Formula, Space group, System, Functional, Remark, Result
AgZnGaTe3, No. 8, -, DFT-r2SCAN, -, calculated band gap 0.47 eV
Sc2SiS, No. 166, -, DFT-PBEsol, -, elastic Debye temperature 420.5 K
In8P4As3Sb, P3m1, "neutral In-on-P antisite (site 4 of 4), 48-atom cell, from the pure elements", PET-OMat-S (machine-learned potential), -, formation energy 1.83 eV
Y3ScIn4N8, Cm, "Pb substituting for In (site 3 of 4), 1 in 8", DFT-PBEsol, -, substitution energy 1.81 eV
CaGa4O7, No. 15, "Cu atom occupying a Ga lattice site (Cu_Ga) (site 2 of 2), sublattice concentration 1/8", PBEsol+U+D3(BJ), -, net spin moment of the cell 2 μB; largest spin moment on one atom 0.888 μB
CdZnTe2, R3m, "neutral Cd-on-Te antisite (next to 3 Cd and 1 Zn), under -3% of biaxial strain in the (0001) plane ({111} on the underlying cubic axes), 28-atom cell", PBE0@PBE, -, calculated widest gap near the Fermi level 1.882 eV; calculated gap between filled and empty levels 1.882 eV
ordered LaTa2Si1.5Ge0.5C, No. 107, -, optB86b-vdW, doubtful: it includes the strain energy of another functional's geometry, energy of mixing from LaTa2Si2C and LaTa2Ge2C in the P4/mmm structure -0.728 meV/atom
Ga6AlN7, No. 119, "C atom occupying a N lattice site (C_N) (site 2 of 4), x_C = 14.3%", DFT-HSE06, -, calculated gap between filled and empty levels 0.000 eV